Simulation summary

1. clean Co(0001), C atom (in C5O5W; bonded to O and W; one of 3 alike) of reacted W(CO)6 (split into C5O5W (on Co) and CO (on Co)), adsorbed at a surface density of 1.19 × 10¹⁴ per cm²: r2SCAN+rVV10 (remark: other products may be lower) d(C–O) 1.15 Å, d(C–W) 2.04 Å, vertical position with respect to the top non-H surface atom prior to adsorption 3.1 Å
2. amorphous HfO2 with 6.7 OH groups/nm², C atom (bonded to O and 2 C, and to O of the surface) of intact adsorbed acetone, adsorbed at a surface density of 0.84 × 10¹⁴ per cm²: r2SCAN+rVV10 (remark: one small patch, and a learned potential made the glass; a bond of the surface opens) d(C–O) 1.40 Å, bond distance R(C–C) 1.51 Å, adsorbate–substrate bond distance d(C–O) 1.46 Å, vertical position with respect to the top non-H surface atom prior to adsorption -0.5 Å
3. bare α-Al2O3(0001), C atom (in C5H7O2; bonded to O and 2 C; one of 2 alike) of reacted acetylacetone (enol) (split into C5H7O2 (on Al) and H (on O)), coverage 0.73 per nm²: r2SCAN+rVV10 (remark: other products may be lower) d(C–O) 1.28 Å, shortest C–C bond 1.41 Å, maximum bond distance r_max(C–C) 1.49 Å, vertical position with respect to the top non-H surface atom prior to adsorption 2.7 Å
4. clean W(110), C atom (bonded to O and 2 C, and to W of the surface) of intact adsorbed acetylacetone (enol), adsorbed at a surface density of 0.88 × 10¹⁴ per cm²: r2SCAN+rVV10 d(C–O) 1.39 Å, shortest C–C bond 1.44 Å, maximum bond distance r_max(C–C) 1.50 Å, adsorbate–substrate bond distance d(C–W) 2.42 Å, vertical position with respect to the top non-H surface atom prior to adsorption 2.1 Å
5. clean Rh(111), C atom (in C4MoO4; bonded to O and Mo, and to 3 Rh of the surface) of reacted Mo(CO)6 (split into C4MoO4 (on Rh) and 2 × CO (on Rh)), adsorbed at a surface density of 1.01 × 10¹⁴ per cm²: r2SCAN+rVV10 (remark: other products may be lower) d(C–O) 1.22 Å, d(C–Mo) 2.67 Å, distance from C to the nearest surface Rh atom 2.00 Å, largest C(adsorbate)–Rh(surface) bond distance 2.10 Å, vertical position with respect to the top non-H surface atom prior to adsorption 1.4 Å
6. clean NiAl(110), C atom (in C3NiO3; bonded to O and Ni, and to Ni of the surface; one of 2 alike) of reacted Ni(CO)4 (split into C3NiO3 (on Al and Ni) and CO (on Ni)), adsorbed at a surface density of 1.08 × 10¹⁴ per cm²: r2SCAN+rVV10 (remark: other products may be lower) d(C–O) 1.17 Å, d(C–Ni) 1.93 Å, adsorbate–substrate bond distance d(C–Ni) 1.84 Å, vertical position with respect to the top non-H surface atom prior to adsorption 1.9 Å
7. Ru(0001) surface with a 1/4 ML p(2×2) oxygen adlayer in hcp hollow sites, C atom (bonded to O and 2 C) of intact adsorbed acetone, adsorbed at a surface density of 0.99 × 10¹⁴ per cm²: r2SCAN+rVV10 d(C–O) 1.23 Å, bond distance R(C–C) 1.49 Å, vertical position with respect to the top non-H surface atom prior to adsorption 2.0 Å
8. quartz (silica) (P3221), C-Mg pair (C_Si–Mg_Si), defect charge -1, C1 point symmetry: HSE06 at r2SCAN's lattice defect bond length d_C-O (shortest) 1.211 Å
9. clean Mo(110), C atom (bonded to 2 O, and to 2 Mo of the surface) of intact adsorbed CO2, adsorbed at a surface density of 0.89 × 10¹⁴ per cm²: r2SCAN+rVV10 (remark: at best metastable, as a reacted form is lower) d(C–O) 1.35 Å, distance from C to the nearest surface Mo atom 2.10 Å, largest C(adsorbate)–Mo(surface) bond distance 2.22 Å, vertical position with respect to the top non-H surface atom prior to adsorption 1.5 Å
10. bare Si0.5Ge0.5(100) slab with surface dimers buckled in a p(2 × 2) pattern, C atom (bonded to O and 2 C, and to Ge of the surface) of intact adsorbed hexafluoroacetylacetone (enol), adsorbed at a surface density of 0.82 × 10¹⁴ per cm²: r2SCAN+rVV10 (remark: one random arrangement of the alloy) d(C–O) 1.43 Å, shortest C–C bond 1.49 Å, maximum bond distance r_max(C–C) 1.52 Å, adsorbate–substrate bond distance d(C–Ge) 2.03 Å, vertical position with respect to the top non-H surface atom prior to adsorption 1.5 Å
11. clean RuAl(110), C atom (in C5CrO5; bonded to O and Cr, and to 2 Ru of the surface) of reacted Cr(CO)6 (split into C5CrO5 (on Al and Ru) and CO (on Al and Ru)), adsorbed at a surface density of 1.00 × 10¹⁴ per cm²: r2SCAN+rVV10 (remark: other products may be lower) d(C–O) 1.24 Å, d(C–Cr) 1.95 Å, distance from C to the nearest surface Ru atom 2.10 Å, largest C(adsorbate)–Ru(surface) bond distance 2.35 Å, vertical position with respect to the top non-H surface atom prior to adsorption 1.7 Å
12. amorphous InGaZnO4 with 6.9 OH groups/nm², C atom (in C10H14InO4; bonded to O and 2 C; one of 4 alike) of the adsorbed product of the step O-H* + In(acac)3 → O-In(acac)2* + Hacac, adsorbed at a surface density of 0.86 × 10¹⁴ per cm²: r2SCAN+rVV10 (remark: one small patch, and a learned potential made the glass; the surface is metastable, as it has a lower form; the product may have lower forms) d(C–O) 1.27 Å, shortest C–C bond 1.40 Å, maximum bond distance r_max(C–C) 1.50 Å, vertical position with respect to the top non-H surface atom prior to adsorption 2.7 Å
13. gaseous dicarbonyl(cyclopentadienyl)(ethyl)ruthenium (RuCpEt(CO)2), C atom (bonded to O and Ru; one of 2 alike), isolated, in vacuum: r2SCAN+rVV10 d(C–O) 1.15 Å, d(C–Ru) 1.85 Å
14. Ir(111)-(2×2)-O (θ = 1/4, fcc sites), C atom (bonded to O and Mo, and to O of the surface) of intact adsorbed Mo(CO)6, adsorbed at a surface density of 0.98 × 10¹⁴ per cm²: r2SCAN+rVV10 (remark: partly dissociated, with a bond stretched by over 18%; at best metastable, as a reacted form is lower; a bond of the surface opens) d(C–O) 1.21 Å, d(C–Mo) 2.19 Å, adsorbate–substrate bond distance d(C–O) 1.27 Å, vertical position with respect to the top non-H surface atom prior to adsorption 1.5 Å
15. bare β-Ga2O3(010), C atom (in C5HF6O2; bonded to O and 2 C) of reacted hexafluoroacetylacetone (enol) (split into C5HF6O2 (on Ga and O) and H (on O)), coverage 0.73 per nm²: r2SCAN+rVV10 (remark: the surface is metastable, as it has a lower form; other products may be lower) d(C–O) 1.22 Å, shortest C–C bond 1.43 Å, maximum bond distance r_max(C–C) 1.57 Å, vertical position with respect to the top non-H surface atom prior to adsorption 2.2 Å